Simulation summary

compound	symmetry	system	experiment	method	result
Sc4Pd2In5	Pbam	no spin	-	r2SCAN meta-GGA	density 6.89 g/cm³; cohesive energy 3.94 eV/atom; states at Fermi level 0.564 per eV per atom
tetragonal Ga2PbTe	I-42d, no. 122	-	-	HSE06+D3	density 6.57 g/cm³; energy above competing phases 201 meV/atom
Cd4Te3S	P3m1	-	-	r2SCAN+rVV10	density 5.59 g/cm³; energy above competing phases 38 meV/atom; cohesive energy 2.53 eV/atom
tetragonal spinel Cu2GeO4	-	-	-	r2SCAN+U	density 5.88 g/cm³; energy above competing phases 16 meV/atom
monoclinic Li2Ba2In	C2/c, no. 15	-	-	r2SCAN meta-GGA	density 3.79 g/cm³; energy above competing phases 10 meV/atom; cohesive energy 2.19 eV/atom; states at Fermi level 0.33 per eV per atom
tetragonal FeGaAl	I4mm, no. 107	-	-	r2SCAN meta-GGA	density 6.53 g/cm³; energy above competing phases 68 meV/atom; cohesive energy 3.82 eV/atom; states at Fermi level 0.03 per eV per atom
monoclinic Cd3PI2Cl	Pm, no. 6	-	-	r2SCAN+rVV10	density 4.93 g/cm³; energy above competing phases 36 meV/atom; cohesive energy 2.31 eV/atom
tetragonal SrBiSe2F	P4/nmm, no. 129	-	-	optB86b-vdW	density 6.25 g/cm³; energy above competing phases 18 meV/atom
cubic Ni3Si (trinickel silicide)	Pm-3m, no. 221	-	density 7.87 g/cm³ (cubic, calculated from X-ray lattice constants)	r2SCAN meta-GGA	density 8.13 g/cm³; energy above competing phases -16 meV/atom; states at Fermi level 0.51 per eV per atom
orthorhombic CsGdCoO3	Cmcm, no. 63	-	-	r2SCAN+U	density 5.91 g/cm³; energy above competing phases 32 meV/atom
NaCu4Sb2	R-3m	-	-	r2SCAN+rVV10	density 6.69 g/cm³; energy above competing phases 15 meV/atom; cohesive energy 3.43 eV/atom; states at Fermi level 0.24 per eV per atom
cubic CsY(SeO3)2	Pa-3, no. 205	-	-	r2SCAN meta-GGA	density 4.55 g/cm³; energy above competing phases -30 meV/atom; cohesive energy 4.62 eV/atom
orthorhombic PrPdH4	Cmcm, no. 63	-	-	HSE06 hybrid DFT	density 6.81 g/cm³; energy above competing phases -17 meV/atom
alpha-PbO2-type germanium oxide	-	-	GeO2 (phase not stated): density 4.228 g/cm³ (given as specific gravity), cohesive energy 340.9 kcal/mol (atomization energy per formula unit)	r2SCAN meta-GGA	density 6.35 g/cm³; energy above competing phases 36 meV/atom; cohesive energy 4.97 eV/atom
orthorhombic LiNiAsO4	Imma, no. 74	-	-	r2SCAN+U	density 5.03 g/cm³; energy above competing phases 2 meV/atom
cubic ScHfRh2	Fm-3m, no. 225	-	-	r2SCAN meta-GGA	density 10.54 g/cm³; energy above competing phases 23 meV/atom; states at Fermi level 0.78 per eV per atom
trigonal Bi4GeS4	P-3m1, no. 164	-	-	r2SCAN+D4	density 7.06 g/cm³; energy above competing phases 94 meV/atom; states at Fermi level 0.09 per eV per atom
orthorhombic TbScS3	Pnma, no. 62	-	-	r2SCAN meta-GGA	density 4.67 g/cm³; energy above competing phases 0 meV/atom
monoclinic Ca2Bi2O2Se3	C2/m, no. 12	-	-	rev-vdW-DF2	density 6.19 g/cm³; energy above competing phases 55 meV/atom
CuAu-I-type MnPd	-	-	-	r2SCAN meta-GGA	density 9.12 g/cm³; energy above competing phases -79 meV/atom; cohesive energy 4.21 eV/atom; states at Fermi level 0.11 per eV per atom
δ-AuSn	P63/mmc	-	density 11.74 g/cm³ (δ, NiAs type)	rev-vdW-DF2	density 11.20 g/cm³; energy above competing phases -35 meV/atom; states at Fermi level 0.34 per eV per atom
tetragonal Zn2TeS	P-4m2, no. 115	-	-	r2SCAN+rVV10	density 5.13 g/cm³; energy above competing phases 66 meV/atom; cohesive energy 2.92 eV/atom
Pb	Fm-3m	-	density 11400 kg/m³, or 11.4 g/cm³ (annealed), cohesive energy 195 kJ/mol (atomisation enthalpy)	r2SCAN meta-GGA	density 11.03 g/cm³; energy above competing phases -1 meV/atom; cohesive energy 2.82 eV/atom; states at Fermi level 0.49 per eV per atom
orthorhombic Ho4C2As	Cmcm, no. 63	-	-	r2SCAN meta-GGA	density 9.09 g/cm³; energy above competing phases -13 meV/atom; states at Fermi level 0.17 per eV per atom
tetragonal ScMo2O6	P4_2/mnm, no. 136	non-spin-polarized	-	r2SCAN meta-GGA	density 5.45 g/cm³; cohesive energy 6.09 eV/atom; states at Fermi level 0.281 per eV per atom
orthorhombic BaCaGe	Pnma, no. 62	-	-	r2SCAN meta-GGA	density 4.15 g/cm³; energy above competing phases -37 meV/atom; cohesive energy 3.38 eV/atom
monoclinic Ca2TaMoO6	P2_1/m, no. 11	-	-	r2SCAN meta-GGA	density 6.19 g/cm³; energy above competing phases 47 meV/atom; cohesive energy 6.43 eV/atom
triclinic Cu3MgV4O14	P1, no. 1	-	-	r2SCAN+U	density 3.64 g/cm³; energy above competing phases 4 meV/atom
orthorhombic CaGaO(BO3)	Ccc2, no. 37	-	-	r2SCAN meta-GGA	density 3.26 g/cm³; energy above competing phases 10 meV/atom; cohesive energy 5.92 eV/atom
monoclinic Ca4NdO(BO3)3	Cm, no. 8	-	-	r2SCAN+rVV10	density 3.64 g/cm³; energy above competing phases 5 meV/atom
Li2LaAu	Pmmn	-	-	r2SCAN meta-GGA	density 6.37 g/cm³; energy above competing phases 30 meV/atom; states at Fermi level 0.64 per eV per atom
Mg3Rh4Sb	R-3m	-	-	r2SCAN meta-GGA	density 8.32 g/cm³; energy above competing phases 14 meV/atom; cohesive energy 4.32 eV/atom; states at Fermi level 0.22 per eV per atom